Compound  Symmetry  Method  Reflectance at a wavelength of 450 nm [%]  Reflectance at a wavelength of 550 nm [%]  Reflectance at a wavelength of 633 nm [%]  Reflectance at a wavelength of 650 nm [%]
YPt6Ge  P4/mmm  r²SCAN  59  56  55  55